DFT results

r2SCAN on HSE06 geometries gives the complex formed by Sc replacing Al and B replacing Al in wurtzite aluminum nitride (No. 186) (charge -1, spin 1/2, about C1 symmetry, nucleus: Al with 4 N at 1.82 to 1.90 Å, 3.25 Å from the atom with the most spin) (remark: the isotropic part lacks core polarization) an a_iso(²⁷Al) of 55.7 MHz and a ²⁷Al anisotropic hyperfine constant b (A∥ = a + 2b) of 1.94 MHz.
HSE06 gives the complex formed by Y replacing Al and La replacing Al in corundum (alumina) (charge -1, spin 1/2, about C1 symmetry, nucleus: Al with 6 O at 1.78 to 2.06 Å, 4.89 Å from the atom with the most spin) (remark: the isotropic part lacks core polarization) an a_iso(²⁷Al) of 46.5 MHz and a ²⁷Al anisotropic hyperfine constant b (A∥ = a + 2b) of 1.69 MHz.